Computed values

BaSrW₂O₈ [I4̄] / DFT-LDA / energy of formation: -2.97 eV per atom
SrSiSO₆ [P312] / HSE06 hybrid DFT (remark: doubtful: it includes the strain energy of another functional's geometry) / energy of formation: -2.08 eV per atom
PdGeTe [Pmn21] / optPBE-vdW / energy of formation: -0.27 eV per atom
LaTi₅Al₄ [P4/mmm] / r2SCAN meta-GGA / energy of formation: -0.18 eV per atom